First-principles data

Within r2SCAN+rVV10, InGaS3 (space group Cmc2_1) is found to have a mean linear thermal expansion at 300 K in the full quasi-harmonic approximation by r2SCAN of 11.0 10⁻⁶/K and a share of the positive part of the expansion at 300 K that modes with a negative Grüneisen parameter cancel, by r2SCAN of 0.00 %.
chalcopyrite magnesium silicon arsenide (space group I-42d) was studied in DFT-r2SCAN, where its mean linear thermal expansion at 300 K in the full quasi-harmonic approximation by r2SCAN equals 5.1 10⁻⁶/K, its share of the positive part of the expansion at 300 K that modes with a negative Grüneisen parameter cancel, by r2SCAN equals 21 %, its lowest thermal expansion in any direction at 300 K by r2SCAN equals -2.8 10⁻⁶/K, its highest thermal expansion in any direction at 300 K by r2SCAN equals 8.9 10⁻⁶/K and its thermal expansion along the least expanding axis at 300 K by r2SCAN equals -2.8 10⁻⁶/K.
ordered Mg0.25Zn0.75Se (space group P-43m) was studied in DFT-r2SCAN, where its mean linear thermal expansion at 300 K in the full quasi-harmonic approximation by r2SCAN equals 7.7 10⁻⁶/K, its share of the positive part of the expansion at 300 K that modes with a negative Grüneisen parameter cancel, by r2SCAN equals 18 % and its thermoelastic relaxation strength at 300 K by r2SCAN equals 5.45 parts per thousand.
Within DFT-r2SCAN, Ga2TeS2 (space group I4_1md) is found to have a mean linear thermal expansion at 300 K in the full quasi-harmonic approximation by r2SCAN of 9.5 10⁻⁶/K and a share of the positive part of the expansion at 300 K that modes with a negative Grüneisen parameter cancel, by r2SCAN of 2 %.
Te4O9 (space group R-3) was studied in r2SCAN+rVV10, where its mean linear thermal expansion at 300 K in the full quasi-harmonic approximation by r2SCAN equals 9.5 10⁻⁶/K and its share of the positive part of the expansion at 300 K that modes with a negative Grüneisen parameter cancel, by r2SCAN equals 0.00 %.
Cu13Al3 (space group P4/mmm) was studied in DFT-r2SCAN, where its mean linear thermal expansion at 300 K in the full quasi-harmonic approximation by r2SCAN equals 16.0 10⁻⁶/K and its share of the positive part of the expansion at 300 K that modes with a negative Grüneisen parameter cancel, by r2SCAN equals 0.00 %.
ordered Hg0.5Zn0.5Se0.5S0.5 (space group R3m) was studied in DFT-r2SCAN, where its mean linear thermal expansion at 300 K in the full quasi-harmonic approximation by r2SCAN equals 6.3 10⁻⁶/K and its share of the positive part of the expansion at 300 K that modes with a negative Grüneisen parameter cancel, by r2SCAN equals 32 %.
Sc3AlSi2 (space group Cmcm) was studied in DFT-r2SCAN, where its mean linear thermal expansion at 300 K in the full quasi-harmonic approximation by r2SCAN equals 9.8 10⁻⁶/K and its share of the positive part of the expansion at 300 K that modes with a negative Grüneisen parameter cancel, by r2SCAN equals 0.00 %.